compound; space group; case; observed; method; remark; E_vac − EF [eV]
TiSnSe4; P2/m; sheet, 2 layers; -; PBE+D3(BJ); -; 5.73
Th2SiGe; Pmc21; (0 1 0)-oriented surface, 5.9 Å film; -; r²SCAN; -; 3.14
NbTa2C3; Immm; (0 0 1)-oriented surface, 18.9 Å film; -; LDA; -; 4.18
NaCl-type tin arsenide; -; (1 1 0)-oriented surface, 12.1 Å film; -; GGA-PBE; -; 4.53
CuCo; P-3m1; (10-10)-oriented surface, 8.7 Å film; -; GGA-PBE; -; 4.74
Sb2Te3; -; neutral Te vacancy (6-fold site) in a sheet, under -2% of biaxial strain in its plane, 45-atom cell; -; GGA-PBE; -; 4.25
LaGeSn; I-4m2; (1 0 0)-oriented surface, 8.7 Å film; -; LDA; -; 3.31
TiHfSi2; -; slab model of the (010) surface, about 10 Å thick (on the ordered crystal's own axes), with Zr for the outermost Hf; -; RPBE; -; 3.31
Pd2CaAs2; -; slab model of the (100) surface, about 9 Å thick (on the ordered crystal's own axes), with Sb for the outermost As; -; WC; -; 4.11
B20 MnSi; P213; (001) surface, 4.5 Å film; -; GGA-PBEsol; -; 4.46
Sc2SeTe2; R-3m; sheet, 2 layers; -; PBE+D2; doubtful; 5.06
molybdenum; -; slab model of the (110) surface, about 9 Å thick, with Fe for the outermost Mo; -; GGA-PBE; -; 4.32
Na6ZnSn2; C2/m; (010) surface, 8.1 Å film; -; GGA-PBE; -; 3.17
AgTi2; I4/mmm; (0 0 1)-oriented surface, 5.9 Å film; -; PBE+rVV10L; -; 4.24
MnFeSSe; R3m; (11-20)-oriented surface, 5.2 Å film; -; WC; -; 4.36
ZnTi2; -; slab model of the (001) surface, about 11 Å thick, with Hf for the outermost Ti; -; r²SCAN; -; 4.35
C40 TaSi2; P6222; (0001) surface, 6.6 Å film; TaSi2 (P6222): work function = 4.71 eV (298 K); GGA-PBE; -; 4.20
SnGeSe4; -; In_Ge center in a sheet, 25% In; -; PBE+D3; -; 5.90
TaGaTe4; P2/m; 2D form, 3 layers; -; PBE+rVV10L; -; 4.94
Hf4Te7S; -; 2D form; -; GGA-PBEsol; doubtful; 4.74
NiFeB2; Pmn21; (1 0 0)-oriented surface, 4.6 Å film; -; RPBE; doubtful; 4.92
BiSbTe3; -; neutral Sb_Te center (next to 4 Bi and 2 Sb) in a sheet, 20-atom cell; -; GGA-PBEsol; -; 5.03
ZnMn; Pm-3m; (1 1 0)-oriented surface, 10.4 Å film; -; LDA; -; 4.75
CdPtY; -; slab model of the (110) surface, about 8 Å thick; -; LDA; -; 4.09
SnHfS2Se2; -; Cl_S center in a sheet, 8.33% Cl; -; r²SCAN; doubtful; 5.72
trigonal tellurium; -; (0001)-oriented surface, 15.9 Å film; Te (A8, P3121): work function = 4.73 eV (thermionic); GGA-PBEsol; -; 4.46
hcp Fe; P63/mmc; (0001) surface, 7.7 Å film; Fe (Im-3m): work function = 4.65 eV; GGA-PBE; doubtful; 5.14
tetragonal lanthanum dicarbide; -; (1 1 0)-oriented surface, 11.0 Å film; -; GGA-PBEsol; -; 2.51
ScLa3; -; slab model of the (0001) surface, about 8 Å thick; -; GGA-PBE; -; 2.45
Si2C3; -; slab model of the (001) surface, about 8 Å thick; -; revPBE; -; 5.21
sudburyite (palladium antimonide); -; (10-10)-oriented surface, 14.1 Å film; -; GGA-PBE; -; 4.55
Mo3V; Cmmm; (0 1 0)-oriented surface, 4.4 Å film; -; GGA-PBEsol; -; 4.58